With r²SCAN on r²SCAN+rVV10 geometries, we obtain for a Cl atom (bonded to W, and to 2 Rh of the surface; Cl-W 2.59 Å, Cl-surface Rh 2.49 to 2.52 Å) of intact adsorbed WOCl4 on bare Rh(111) (coverage 1.01 per nm²) (remark: partly dissociated, with a bond stretched by over 18%; at best metastable, as a reacted form is lower) a ground-state Bader charge of Cl of -0.46 e, a net Bader charge of the core-ionized chlorine atom, core-hole charge included of -0.02 e and a Bader electrons gained by the adsorbate upon core-hole creation (overestimates the charge transfer) of 0.69.
Calculations on an added chlorine atom in amorphous Mo2C (in one cell, at the highest saddle of the easiest endless path, with nearby atoms Mo 2.22, Mo 2.29, Mo 2.29, Mo 2.48, Mo 2.62 Å away) with r2SCAN (remark: a learned potential made the glass) yield a QTAIM charge on Cl of -0.84 e, a partial atomic volume Ω_Cl (rough estimate) of 20.1 Å³ and a largest single-atom displacement in the host matrix (species: Mo) of 1.16 Å.
Calculations on a Cl atom (bonded to In, and to Cu of the surface; one of 3 alike) of intact adsorbed InCl3 on bare (111)-oriented copper surface (adsorption density 1.14 nm⁻²) with r²SCAN on r²SCAN+rVV10 geometries (remark: at best metastable, as a reacted form is lower) yield a ground-state Bader charge of Cl of -0.58 e, a net Bader charge of the core-ionized chlorine atom, core-hole charge included of -0.01 e and a Bader electrons gained by the adsorbate upon core-hole creation (overestimates the charge transfer) of 0.64.
With r²SCAN on r²SCAN+rVV10 geometries, we obtain for a Cl atom (in AlClHO; bonded to Al; accepting an H bond from O) of the adsorbed product of the step O-AlMeCl* + H2O → O-AlCl(OH)* + CH4 (earlier: AlMe2Cl monomer binds at O-H and loses Me as CH4) on hydroxyl-terminated hexagonal La2O3(0001) with a surface OH density of 10.0 nm⁻² (adsorption density 0.83 nm⁻²) (remark: one of several forms of this termination; the surface is metastable, as it has a lower form; the product may have lower forms; a little less sure, as it converged slowly) a net Bader charge of the core-ionized chlorine atom, core-hole charge included of 0.00 e and a Bader electrons gained by the adsorbate upon core-hole creation (overestimates the charge transfer) of 0.13.